Ru2VZr (space group P4/mmm, No. 123) by PBEsol+SOC -> density of electronic states g(E) within roughly 0.2 eV on either side of the Fermi level 1.182 states/eV per atom, maximum local spin moment 0.664 μB, maximum absolute local orbital moment 0.013 μB
MgSrNH (space group R3m, No. 160) by PET-OMAD-S (machine-learned potential) -> average volume per atom 14.7 Å³ per atom
Ta2AlLaO8 (space group P2/m, No. 10) by r2SCAN+rVV10 -> computed bandgap 2.92 eV
CoRh2Au (space group I-4m2) by AM05 -> magnetic moment 0.81 μB/atom